First-principles data

Formula & System & Functional & Remark & Result \\
\hline
SiO$_{2}$(101) (α-cristobalite, 4.9 single silanols/nm²) & reaction O-Si(SiCl3)Cl2* + H2 → O-SiH(SiCl3)Cl* + HCl (co-reactant's ligand exchange; following O-H* + Si2Cl6 → O-Si(SiCl3)Cl2* + HCl; the grafted Si is bonded to one O of the surface; SiCl3 = trichlorosilyl), periodic cell with a 1.63 nm² cross section & transition-state theory on rev-vdW-DF2//r²SCAN+rVV10 & r2SCAN+rVV10 missed its lab check on barriers & log10 of the gas-surface reaction rate per available site (s⁻¹) at a reactant partial pressure of 1 Torr and 100 °C -21.9; log10 of the gas-surface reaction rate per available site (s⁻¹) at a reactant partial pressure of 1 Torr and 200 °C -16.4; log10 of the gas-surface reaction rate per available site (s⁻¹) at a reactant partial pressure of 1 Torr and 300 °C -12.9; log10 of the gas-surface reaction rate per available site (s⁻¹) at a reactant partial pressure of 1 Torr and 400 °C -10.4 \\
2×2 adatom structure of clean Ge(111) & reaction H2S(g) → SH* + H* (dissociative adsorption; SH goes to the Ge adatom and H to the Ge rest atom) at an adatom and the nearest rest atom (bare Ge and bare Ge), 1.66 nm² slab cell & transition-state theory on rev-vdW-DF2//r²SCAN+rVV10 & r2SCAN+rVV10 missed its lab check on barriers & log10 of the rate in s⁻¹ per unoccupied site for gas-phase reactant at 1 Torr crossing the barrier at 300 °C 2.4; log10 of the rate in s⁻¹ per unoccupied site for gas-phase reactant at 1 Torr crossing the barrier at 400 °C 2.4; log10 of the rate in s⁻¹ per unoccupied site for gas-phase reactant at 1 Torr crossing the barrier at 500 °C 2.4; log10 of the rate constant in s⁻¹ from the adsorbed state at 300 °C 9.1; log10 of the rate constant in s⁻¹ from the adsorbed state at 400 °C 9.3; log10 of the rate constant in s⁻¹ from the adsorbed state at 500 °C 9.4 \\